Simulation summary

Calculations on Mn substituting for Zn in MgZn2O3 (space group No. 44) (25% Mn-doped) with DFT (r2SCAN) yield a lattice parameter along the a axis of 3.249 Å, a lattice parameter b of 9.731 Å, a length of lattice vector c of 4.575 Å, an average nearest-neighbor distance at the 4-coordinate dopant site of 2.040 Å and a relative change in volume per atom of 1.859 %.
Calculations on Mg2CdSnO4 (space group No. 6) with rev-vdW-DF2 yield a lattice parameter along the a axis of 3.501 Å, a lattice parameter b of 4.037 Å and a length of lattice vector c of 7.398 Å.